Computed values

Zr2Ti4MoN7 (space group C2/m, no. 12) by PET-MAD-S 1.6 (machine-learned potential) => heat of formation -1.7 eV/atom
LiCdTi2Al2Ga2 (space group Fmm2) by r2SCAN => heat of formation -0.3 eV/atom